Q: What does r2SCAN give for the Σ57 (445)[1-10] symmetric tilt grain boundary in fcc Cu (remark: a lower structure may exist)?
A: The shortest Cu–Cu interatomic distance is 2.36 Å.